Calculated properties

Calculations on the recoil ejection of HfS from the surface of monoclinic HfO2(-111), initially bare, with O replaced by S at 6.9 per nm² (kick along the outward normal to the entire HfS group with the ligands it shares with neighbours, 4 Hf–S and 1 S–Hf surface bonds, Hf 1.21 Å beneath the top atom, cell area 1.31 nm², 0 K) with r²SCAN molecular dynamics (remark: not checked against measurements; the threshold for a recoil of one of its atoms alone could be quite different) yield a threshold recoil energy (at which the Hf leaves as HfS3) of 16.2 eV.

Calculations on the recoil ejection of SiH from the surface of initially bare Si(111), with adatoms and rest atoms (2×2), then modified (added H: 2.6 per nm²) (whole SiH group kicked along the outward surface normal, 3 Si–Si bonds to the surface, group's Si atom 2.86 Å below the topmost atom, 1.54 nm² cell, 0 K) with r²SCAN molecular dynamics (remark: this method missed its lab check on differences between elements' cohesive energies) yield a threshold recoil energy of 8.70 eV and a ratio of the threshold recoil energy to the frozen-atom removal energy of 1.24.

Calculations on the recoil ejection of Si from the surface of clean Si0.5Ge0.5(100) with the p(2×2) buckled-dimer reconstruction (Si pushed directly away from the surface along its normal, 2 Si-Si and 1 Si-Ge bonds holding it, 0.94 Å beneath the uppermost atom, 1.22 nm² cell at 0 K) with r²SCAN molecular dynamics (remark: not checked against measurements) yield a threshold recoil energy of 6.83 eV and a ratio of the threshold recoil energy to the frozen-atom removal energy of 1.09.

With r²SCAN molecular dynamics, we obtain for the recoil ejection of MoH from the surface of initially clean Mo(110) surface with H at a coverage of 21.5 × 10¹⁴ cm⁻² (outward-normal kick to the whole MoH group incl. shared ligands, 10 Mo-Mo, 3 Mo-H and 1 H-Mo bonds to the surface, Mo 1.17 Å below the highest atom, 0.84 nm² cell, 0 K) (remark: this method missed its lab check on differences between elements' cohesive energies; it probably has to squeeze past another atom) a threshold recoil energy (at which the Mo leaves as Mo) of 10.0 eV.

With r²SCAN molecular dynamics, we obtain for the recoil ejection of Br from the surface of bare p(2×2) buckled-dimer (100) surface of germanium modified by adding 0.8 HBr per square nanometer (bromine at the very top of the slab, attached through 1 Br–Ge bond, recoiling perpendicularly outward, 0 K, 1.28 nm² cell) (remark: this method missed its lab check on differences between elements' cohesive energies) a threshold recoil energy of 3.76 eV and a ratio of the threshold recoil energy to the frozen-atom removal energy of 1.13.

With r²SCAN molecular dynamics, we obtain for the recoil ejection of H from the surface of initially bare β-Si3N4(10-10), then modified (added HF: 0.8 per nm²) (H recoil perpendicular to and away from the surface, site 1.33 Å below the outermost atom, 1 H–N surface bond, cell area 1.32 nm², 0 K) (remark: not checked against measurements) a threshold recoil energy of 4.71 eV and a ratio of the threshold recoil energy to the frozen-atom removal energy of 1.11.

With r²SCAN molecular dynamics, we obtain for the recoil ejection of N from the surface of clean TiN(100) after replacing N with 3 Cl at 2.8 nm⁻² (N atom 2.65 Å below the topmost atom, with 4 N-Ti bonds to the surface, recoil along the outward surface normal, 0.71 nm² cell, 0 K) (remark: not checked against measurements; it passes close to another atom) a threshold recoil energy of 11.5 eV and a ratio of the threshold recoil energy to the frozen-atom removal energy of 1.40.

With r²SCAN molecular dynamics, we obtain for the recoil ejection of F from the surface of amorphous InGaZnO4 slab, bare before 3.4 HF per nm² were added (F recoil perpendicular to and away from the surface, site 0.90 Å below the outermost atom, 1 F–In surface bond, cell area 1.16 nm², 0 K) (remark: not checked against measurements; the fragment may still share charge with the slab where its flight was stopped; a weaker kick sends it skimming sideways, and might free it in the end; a learned potential made the glass) a threshold recoil energy of 6.27 eV and a ratio of the threshold recoil energy to the frozen-atom removal energy of 1.19.